At the transition-state theory with Eckart tunneling on PW6B95-D3(BJ)//ωB97X-D3(BJ) level, the gas-phase formation of Pt(HCOO)(CH₃)(CO)₂ and CH₄ from Pt(CH₃)₂(CO)₂ and HCOOH by protonolysis (remark: the same calculation in ωB97M-V missed its lab check on rates) shows a log10 of the high-pressure-limit rate constant (cm³ molecule⁻¹ s⁻¹) at 100 °C of -30.5, a log10 of the high-pressure-limit rate constant (cm³ molecule⁻¹ s⁻¹) at 200 °C of -27.2, a log10 of the high-pressure-limit rate constant (cm³ molecule⁻¹ s⁻¹) at 300 °C of -25.0 and a log10 of the high-pressure-limit rate constant (cm³ molecule⁻¹ s⁻¹) at 400 °C of -23.4. At the transition-state theory with Eckart tunneling on PW6B95-D3(BJ)//ωB97X-D3(BJ) level, the gas-phase ligand exchange BBr2CH3 + Al(CH3)3 → BBr(CH3)2 + Al(CH3)2Br (remark: not checked against measurements; overstated, as the saddle lies below the reactants) shows a log10 of the high-pressure-limit rate constant (cm³ molecule⁻¹ s⁻¹) at 100 °C of -14.4, a log10 of the high-pressure-limit rate constant (cm³ molecule⁻¹ s⁻¹) at 200 °C of -14.5, a log10 of the high-pressure-limit rate constant (cm³ molecule⁻¹ s⁻¹) at 300 °C of -14.6 and a log10 of the high-pressure-limit rate constant (cm³ molecule⁻¹ s⁻¹) at 400 °C of -14.6. According to transition-state theory with Eckart tunneling on PBE0-D3(BJ)//ωB97X-D3(BJ), the gas-phase formation of TiI₄ and HF from TiFI₃ and HI by protonolysis (remark: the same calculation in ωB97M-V missed its lab check on rates) has a log10 of the high-pressure-limit rate constant (cm³ molecule⁻¹ s⁻¹) at 100 °C of -21.9, a log10 of the high-pressure-limit rate constant (cm³ molecule⁻¹ s⁻¹) at 200 °C of -20.2, a log10 of the high-pressure-limit rate constant (cm³ molecule⁻¹ s⁻¹) at 300 °C of -19.0 and a log10 of the high-pressure-limit rate constant (cm³ molecule⁻¹ s⁻¹) at 400 °C of -18.2. At the transition-state theory with Eckart tunneling on PW6B95-D3(BJ)//ωB97X-D3(BJ) level, the gas-phase formation of WH₄F₂ and HF from WH₃F₃ and H₂ by protonolysis (remark: the same calculation in ωB97M-V missed its lab check on rates) shows a log10 of the high-pressure-limit rate constant (cm³ molecule⁻¹ s⁻¹) at 100 °C of -29.2, a log10 of the high-pressure-limit rate constant (cm³ molecule⁻¹ s⁻¹) at 200 °C of -25.6, a log10 of the high-pressure-limit rate constant (cm³ molecule⁻¹ s⁻¹) at 300 °C of -23.3 and a log10 of the high-pressure-limit rate constant (cm³ molecule⁻¹ s⁻¹) at 400 °C of -21.6.